DFT results

Calculations on migration of the S interstitial in pentatitanium trisilicide in P6₃/mcm, #193 (in the fastest direction, along [001], under 1 bar each of H2S and H2, as if the solution stayed dilute and no compound formed) with r2SCAN + harmonic transition-state theory (remark: not checked against measurements; a lower path may have been missed; beyond the dilute limit, so only a formal value) yield a log₁₀[Φ/(atoms m⁻¹ s⁻¹)] at 100 °C of 13.0, a log₁₀[Φ/(atoms m⁻¹ s⁻¹)] at 400 °C of 15.6 and a log₁₀[Φ/(atoms m⁻¹ s⁻¹)] at 800 °C of 17.0.
With r2SCAN+rVV10 + harmonic transition-state theory on rescaled r2SCAN geometries and vibrations, we obtain for migration of the Cl interstitial in molybdenum monophosphide in P-6m2, #187 (on the way Cl takes a site of P and pushes that atom out, in the fastest direction, along [001], under 1 bar each of HCl and H2, as if the solution stayed dilute and no compound formed) (remark: not checked against measurements; the small cell strains the saddle, raising its energy; one saddle of the network is mostly a move of host atoms, with an assumed prefactor; reaching this path from the most stable site may cost more) a log₁₀[Φ/(atoms m⁻¹ s⁻¹)] at 100 °C of -117.7, a log₁₀[Φ/(atoms m⁻¹ s⁻¹)] at 400 °C of -57.4 and a log₁₀[Φ/(atoms m⁻¹ s⁻¹)] at 800 °C of -29.3.
Calculations on migration of the P interstitial in elemental tantalum in Im-3m, #229 (under 1 bar each of PH3 and H2, as if the solution stayed dilute and no compound formed) with RPBE + harmonic transition-state theory on rescaled r2SCAN geometries and vibrations (remark: not checked against measurements; beyond the dilute limit, so only a formal value) yield a log₁₀[Φ/(atoms m⁻¹ s⁻¹)] at 800 °C of 17.3.
Calculations on migration of the Cl interstitial in niobium trialuminide in I4/mmm, #139 (in the fastest direction, within the (001) plane, under 1 bar of Cl2, as if the solution stayed dilute and no compound formed) with PBEsol + harmonic transition-state theory on rescaled r2SCAN geometries and vibrations (remark: not checked against measurements) yield a log₁₀[Φ/(atoms m⁻¹ s⁻¹)] at 100 °C of -55.8, a log₁₀[Φ/(atoms m⁻¹ s⁻¹)] at 400 °C of -23.0 and a log₁₀[Φ/(atoms m⁻¹ s⁻¹)] at 800 °C of -7.7.